First-principles data

Task: estimate the GGA-PBEsol result for Al6 La2 Pd1 (P-3m1).
Answer: electron-phonon resistivity at 300 K 64.2 uOhm cm

Q: What does r²SCAN give for Al1 In1 Zn1 Zr1 (Pmmm)?
A: The electron-phonon resistivity at 300 K is 7.7 uOhm cm.

Task: estimate the r²SCAN result for N6 Nb1 Ti2 V3 (R3) (remark: doubtful: differences from other cells or methods may come from unequal k-meshes, smearings or other settings).
Answer: electron-phonon resistivity at 300 K 60.5 uOhm cm

Task: estimate the r²SCAN result for Cu2 La1 Ni3 (Cmmm).
Answer: electron-phonon resistivity at 300 K 18.5 uOhm cm

Q: What does GGA-PBEsol give for Cu1 Rh5 (P4/mmm)?
A: The electron-phonon resistivity at 300 K is 8.3 uOhm cm.

Task: estimate the GGA-PBEsol result for NbMoB2 (Amm2).
Answer: electron-phonon resistivity at 300 K 13.1 uOhm cm

Q: What does GGA-PBEsol give for MgScZr2C (P4/mmm)?
A: The electron-phonon resistivity at 300 K is 39.5 uOhm cm.

Task: estimate the GGA-PBEsol result for Au1 Ta1 Ti1 (P4/nmm).
Answer: electron-phonon resistivity at 300 K 26.5 uOhm cm

Task: estimate the GGA-PBEsol result for MgZn6In (P-6m2) (on the lattice of MgCu6In).
Answer: electron-phonon resistivity at 300 K 7.5 uOhm cm

Task: estimate the r²SCAN result for Ir1 Ni1 W2 (Pmmm) (using the W2IrPt cell parameters).
Answer: electron-phonon resistivity at 300 K 23.9 uOhm cm

Task: estimate the r²SCAN result for Al1 Ti1 Zn1 (P-6m2) (using the TiZnGa cell parameters).
Answer: electron-phonon resistivity at 300 K 27.1 uOhm cm

Q: What does GGA-PBEsol give for Ir1 Ru1 (I4_1/amd)?
A: The electron-phonon resistivity at 300 K is 6.4 uOhm cm.

Q: What does GGA-PBEsol give for Au1 Y1 (Cmcm)?
A: The electron-phonon resistivity at 300 K is 27.0 uOhm cm.

In the lab, Cu3Si (phase not stated) shows a resistivity of 53 μΩ cm (film, 293 K).
Q: What does GGA-PBEsol give for Cu3Si (Pm-3m)?
A: The electron-phonon resistivity at 300 K is 5.2 uOhm cm.

Q: What does r²SCAN give for Hf2 Pt1 V1 (P4/mmm)?
A: The electron-phonon resistivity at 300 K is 34.5 uOhm cm.

Q: What does r²SCAN give for Ge1 Nb1 Ni1 (P6_3mc) (using the ZrNiGe cell parameters)?
A: The electron-phonon resistivity at 300 K is 110.9 uOhm cm.

Q: What does GGA-PBEsol give for C1 La1 Mo2 Si2 (P4/mmm)?
A: The electron-phonon resistivity at 300 K is 37.8 uOhm cm.

Q: What does GGA-PBEsol give for As2 Si1 Zn1 (R3m) (remark: doubtful)?
A: The electron-phonon resistivity at 300 K is 76.5 uOhm cm.

Experiment gives unstrained Pd (fcc, Fm-3m) a resistivity of 10.8 μΩ cm (273 K).
Q: What does r²SCAN give for Pd (Fm-3m) (+1.6% uniaxial strain along [111], other dimensions held)?
A: The electron-phonon resistivity at 300 K is 10.1 uOhm cm.

Task: estimate the GGA-PBEsol result for Ag1 Au1 Sc1 Y1 (P4mm).
Answer: electron-phonon resistivity at 300 K 32.8 uOhm cm

Q: What does r²SCAN give for Ti6GaSn2 (P-62m)?
A: The electron-phonon resistivity at 300 K is 55.8 uOhm cm.

Q: What does GGA-PBEsol give for In2 N1 Zn6 (Fm-3m)?
A: The electron-phonon resistivity at 300 K is 20.5 uOhm cm.

Task: estimate the r²SCAN result for Nb1 Ti3 (Cmcm).
Answer: electron-phonon resistivity at 300 K 107.0 uOhm cm

Task: estimate the GGA-PBEsol result for VWMo2Si8 (P4/mmm).
Answer: electron-phonon resistivity at 300 K 23.4 uOhm cm

Task: estimate the GGA-PBEsol result for Au3 In1 Zr4 (P4/mmm).
Answer: electron-phonon resistivity at 300 K 25.9 uOhm cm

Q: What does r²SCAN give for Al1 Ru1 Y2 (P4/mmm)?
A: The electron-phonon resistivity at 300 K is 17.5 uOhm cm.

Q: What does r²SCAN give for CaAuSi3 (I4mm)?
A: The electron-phonon resistivity at 300 K is 26.2 uOhm cm.

Q: What does GGA-PBEsol give for Ba1 Cu2 Si1 (Pmmn)?
A: The electron-phonon resistivity at 300 K is 34.6 uOhm cm.

Task: estimate the GGA-PBEsol result for Al1 C2 Ge1 Mo4 (P-6m2).
Answer: electron-phonon resistivity at 300 K 33.9 uOhm cm

Task: estimate the GGA-PBEsol result for ordered Hf0.5Zr0.5N (P-3m1).
Answer: electron-phonon resistivity at 300 K 14.2 uOhm cm

Task: estimate the r²SCAN result for P2 Ta1 V1 (P-3m1).
Answer: electron-phonon resistivity at 300 K 31.7 uOhm cm

Task: estimate the r²SCAN result for Mo5 Nb1 Ta2 (C2/m).
Answer: electron-phonon resistivity at 300 K 5.5 uOhm cm